When hexagonal iron(III) fluoride (space group P6$_3$22) is calculated with r²SCAN, the formation energy is -2.6 eV per atom. Experimentally, FeF3 (trigonal, R-3c) has a formation enthalpy of -1042 kJ/mol.
We ran r²SCAN on B4C3 (space group P63/m) and found that its formation energy is 0.1 eV per atom.
When tetragonal Hg$_2$MnF$_6$ (space group P4$_2$/mnm) is calculated with r²SCAN+U, the formation energy is -2.0 eV per atom.
We ran GGA-PBE on tetragonal LaOSe (space group I4/mmm) and found that its formation energy is -2.6 eV per atom.
We ran r²SCAN on Cs2Ba(O2)2 (space group Fddd) and found that its formation energy is -1.5 eV per atom.
When KNi2Ge2 (space group I4/mmm) is calculated with r²SCAN, the formation energy is -0.2 eV per atom.
We ran GGA-PBE on ErMg2 (space group I4/mmm) and found that its formation energy is 0.0 eV per atom.
When hexagonal Sc$_3$Ti$_2$Pt$_3$C (space group P6$_3$/mcm) is calculated with r²SCAN, the formation energy is -1.0 eV per atom.